crystal	system	functional	remark	result
amorphous La2Si2O7	reaction La-O + CH3OH → La-OCH3 + H-O of one molecule with one La-O bond, at one 2.64 Å bond picked as typical, with the attacked La bonded to 8 O, and the leaving O to 1 Si and 3 La at angles of 94°, 98° and 113° to the bond, with the molecule beside it, before it reacts	r2SCAN+rVV10	a learned potential made the glass; other bonds change too	q$_{Bader}$(attacked La) 2.23 e; partial charge (Bader) on the leaving O -1.56 e; Bader charge q of the O from the incoming molecule -1.26 e; Bader effective charge of the H atom that undergoes transfer 0.64 e
amorphous La$_{2}$O$_{3}$ network	reaction La-O + HCl → La-Cl + H-O of one molecule with one La-O bond, at one 2.78 Å bond picked for a low transition state and for a low product, with the attacked La bonded to 7 O, and the leaving O to 4 La at angles of 83°, 103° and 163° to the bond, in the product	r2SCAN+rVV10	a learned potential made the glass; other bonds change too; the molecule falls apart with no barrier	q$_{Bader}$(attacked La) 2.09 e; partial charge (Bader) on the leaving O -1.35 e; Bader charge q of the Cl from the incoming molecule -0.78 e; Bader effective charge of the H atom that undergoes transfer 0.58 e